Compound & Space group & Theory & Drop in the HSE06 lowest direct gap relative to the band gap on expanding the volume by 1% [meV] \\
\hline
YCuZnAs2 & P3m1 & derived from HSE06 under pressure (with r2SCAN's cells and pressures) & 41 \\